- wurtzite GaN, nitrogen interstitial complexed with gallium-site scandium, charge 0, spin 1/2, about C1 symmetry, nucleus: Ga with 4 N at 1.91 to 1.96 Å, 4.39 Å from the atom with the most spin: r2SCAN on HSE06 geometries (remark: the isotropic part lacks core polarization; in a test radical the isotropic part was over 25% off the all-electron value) A_iso(⁶⁹Ga) 13.9 MHz, b(⁶⁹Ga) (axial hf term, A∥ = a + 2b) 1.65 MHz
- zinc-blende GaAs (space group F-43m), Ga on As's site next to S on As's site, charge +1, spin 1, about Cs symmetry, nucleus: Ga with 3 As at 2.44 to 2.47 Å and 1 Ga at 2.52 Å, 2.52 Å from the atom with the most spin: r2SCAN on HSE06 geometries (remark: the ground state is unsure; the isotropic part lacks core polarization; in a test radical the isotropic part was over 25% off the all-electron value) A_iso(⁶⁹Ga) 108 MHz, b(⁶⁹Ga) (axial hf term, A∥ = a + 2b) 23.3 MHz
- β-Ga2O3 (space group C2/m, monoclinic), oxygen-site nitrogen complexed with gallium-site magnesium, charge +3, spin 1/2, on the O site with 3 Ga at a mean 1.91 Å and the Ga site with 6 O at a mean 2.00 Å, about C1 symmetry, nucleus: Ga with 3 O at 1.78 to 1.81 Å and 1 N at 2.17 Å, 2.17 Å from the atom with the most spin: DD-PBE0 on HSE06 geometries (remark: the isotropic part lacks core polarization) A_iso(⁶⁹Ga) -29.7 MHz, b(⁶⁹Ga) (axial hf term, A∥ = a + 2b) 3.48 MHz
- baddeleyite (ZrO2), oxygen-site nitrogen complexed with zirconium-site gallium, charge +3, spin 1/2, on the O site with 3 Zr at a mean 2.09 Å, about C1 symmetry, nucleus: Ga with 4 O at 1.86 to 1.97 Å and 1 N at 1.94 Å, part of the defect, 1.94 Å from the atom with the most spin: PBEsol on HSE06 geometries (remark: the isotropic part lacks core polarization) A_iso(⁶⁹Ga) 127 MHz, b(⁶⁹Ga) (axial hf term, A∥ = a + 2b) 11.5 MHz
- InGaZnO4 (indium gallium zinc oxide) (space group P2/m, monoclinic), zinc antisite on the gallium site complexed with indium-site hafnium, Ga and Zn ordered in rows, charge +1, spin 1/2, on the In site with 6 O at a mean 2.19 Å, about Cs symmetry, nucleus: Ga with 5 O at 1.88 to 1.99 Å, 1.94 Å from the atom with the most spin: PBEsol on HSE06 geometries (remark: not a gapped ground state in this method; the isotropic part lacks core polarization) A_iso(⁶⁹Ga) -46.8 MHz, b(⁶⁹Ga) (axial hf term, A∥ = a + 2b) 0.25 MHz
- 4H-SiC, carbon interstitial complexed with silicon-site gallium, 4H polytype, charge 0, spin 1/2, on the quasi-cubic site of Si, about Cs symmetry, nucleus: Ga with 5 C at 1.96 to 2.21 Å, part of the defect, 2.2 Å from the atom with the most spin: r2SCAN on HSE06 geometries (remark: the isotropic part lacks core polarization; in a test radical the isotropic part was over 25% off the all-electron value) A_iso(⁶⁹Ga) -2.01 MHz, b(⁶⁹Ga) (axial hf term, A∥ = a + 2b) -1.65 MHz
- zinc-blende GaP (space group F-43m), Si on Ga's site next to a vacancy of P, charge +1, spin 1/2, about Cs symmetry, nucleus: Ga with 4 P at 2.35 to 2.39 Å, 3.9 Å from the atom with the most spin: DD-PBE0 on HSE06 geometries (remark: this charge is never the stable one; the isotropic part lacks core polarization) A_iso(⁶⁹Ga) 67.6 MHz, b(⁶⁹Ga) (axial hf term, A∥ = a + 2b) 6.14 MHz